DFT results

monoclinic HfO2 in P21/c, C on O's site, charge +3, spin 1/2, on the O site with 3 Hf at a mean 2.08 Å, about C1 symmetry, nucleus: Hf with 6 O at 2.02 to 2.28 Å and 1 C at 2.45 Å, 2.45 Å from the atom with the most spin
functional: HSE
remark: the isotropic part lacks core polarization
principal ¹⁷⁷Hf hyperfine value (smallest in size): 53.9 MHz
principal ¹⁷⁷Hf hyperfine value (middle in size): 54.1 MHz
principal ¹⁷⁷Hf hyperfine value (largest in size): 74.5 MHz

ordered Hf₀.₅Zr₀.₅O₂ in Pc, interstitial O, polar orthorhombic phase, Hf and Zr in alternate (001) planes, charge +1, spin 1/2, about C1 symmetry, nucleus: Hf with 7 O at 2.04 to 2.22 Å, 2.14 Å from the atom with the most spin
functional: HSE
remark: this charge is never the stable one; the isotropic part lacks core polarization
principal ¹⁷⁷Hf hyperfine value (smallest in size): -2.51 MHz
principal ¹⁷⁷Hf hyperfine value (middle in size): -4.01 MHz
principal ¹⁷⁷Hf hyperfine value (largest in size): -4.82 MHz

HfSiO4 in I41/amd, B on Si's site, charge 0, spin 1/2, about Cs symmetry, nucleus: Hf with 8 O at 2.08 to 2.37 Å, 2.37 Å from the atom with the most spin
functional: HSE
remark: the isotropic part lacks core polarization
principal ¹⁷⁷Hf hyperfine value (smallest in size): -9.37 MHz
principal ¹⁷⁷Hf hyperfine value (middle in size): -9.64 MHz
principal ¹⁷⁷Hf hyperfine value (largest in size): -11.0 MHz